DFT results

[r2SCAN+rVV10] Y3SbTe2(011) surface [Immm], terminated by a half-occupied layer of Y, with Te, Y and Sb beneath: work function = 2.57 eV
[DFT-r2SCAN] La3Ni4P4O2(1114) surface [I4/mmm], P-terminated, with LaNi2P beneath: outer atoms move out from slab middle (P) = -0.22 Å
[r2SCAN+rVV10 with HSE06 band edges] ScInS3 [Cmc21]: p type limit above valence band = 0.48 eV, n type limit below conduction band = 0.19 eV
[r2SCAN with HSE06 band edges] hexagonal BaTiO3, V_O, site 6h at 0.52 0.04 0.25, in the growth that favours it most (remark: further charges may be stable; The perfect crystal gains by a distortion that a defect or a carrier set off in another calculation, so it is probably unstable at 0 K, and these numbers are for the undistorted form; Its formation energy is below zero at every Fermi level, so either the crystal takes up this defect in bulk, or a competing phase that would limit it isn't listed): formation energy with Fermi level at valence band top (charge +2) = -6.84 eV
[DFT-r2SCAN] Sr2Pt3In4 [P-62m], (10-10) surface, ending in PtIn over Sr: work function = 3.22 eV
[r2SCAN+rVV10] CH3O3PPb(11-20) surface [R-3], H-terminated, with a half-occupied layer of H and C beneath: surface energy = 0.17 J/m2
[DFT-HSE06] monoclinic HfO2 [P2_1/c], S_O-Sn_Hf complex (remark: S_O–Sn_Hf(+8) has rearranged away from the named sites; the host may rearrange around S_O–Sn_Hf(+8); S_O–Sn_Hf(+8) may not be converged; a level of S_O–Sn_Hf may be missing): metastable transition level above valence band (+8/+7) = 3.12 eV, metastable transition level below conduction band (+8/+7) = 2.57 eV
[r2SCAN with HSE06 band edges] Al8SbAs7 [F-43m], As vacancy, site 24g at 0.5 0.25 0.25, in the growth that favours it most: formation energy with Fermi level in mid gap = 2.70 eV
[r2SCAN+rVV10 with HSE06 band edges] Ag2HgI4 [P-42m], Hg_i (remark: further charges may be stable): transition level above valence band (+2/0) = 0.96 eV, transition level below conduction band (+2/0) = 1.06 eV
[r2SCAN+rVV10] Sn3WO6 [C2/c], Sn and W on each other's sites, charge: 0 (remark: ends as another defect, in which an exchanged atom lies far from the site that it was given): energy to exchange two nearby atoms = 3.28 eV
[r2SCAN with HSE06 band edges] CdZn2S3 [Cc], Cr_Zn, site 4a at 0.0 0.25 0.5, in the growth that favours it most: formation energy with Fermi level at valence band top (charge +2) = -0.59 eV, formation energy with Fermi level at valence band top (charge +1) = -0.27 eV, formation energy with Fermi level at valence band top (charge 0) = 0.89 eV, formation energy with Fermi level at valence band top (charge -1) = 3.50 eV
[DFT-r2SCAN] β-Si3N4 [P6_3/m], O_i-O_i complex (remark: O_i–O_i(-4) may not be converged; O_i–O_i can rearrange into a lower defect): metastable transition level above valence band (-3/-4) = 2.37 eV
[DFT-r2SCAN] BaSi2O2N2(010) surface [Pbcn], N-terminated, with Si beneath: outer atoms move out from slab middle (N) = -0.03 Å
[r2SCAN+rVV10] NiSc7Br12(31-42) surface [R-3], Sc-terminated, with NiSc5Br12 beneath: surface energy = 0.54 J/m2
[r2SCAN+U+rVV10] NaMo6Cl13(001) surface [P-1], Cl-terminated, with Na beneath, from the bulk band edges: electron affinity = 3.44 eV
[DFT-HSE06] Bi3SbTe6 [P2_1/m], V_Bi, site 2e at 0.42 0.25 0.86 (remark: further charges may be stable): transition level above valence band (+3/+1) = 0.26 eV, transition level below conduction band (+3/+1) = 0.69 eV, transition level above valence band (+1/-3) = 0.51 eV, transition level below conduction band (+1/-3) = 0.44 eV